Calculated properties

Q: What does DFT-LDA give for rhombohedral Rb4KH5 in #166 (-2% biaxial strain in the (0001) plane)?
A: The energy relative to the unstrained structure is 1.856 meV atom⁻¹ and the mean in-plane stress (negative in compression) is -0.626 GPa.

Task: estimate the DFT-LDA result for monoclinic Sc2TiGeO7 in #8 (remark: doubtful).
Answer: hole effective mass (harmonic mean over directions) 3.761 m_e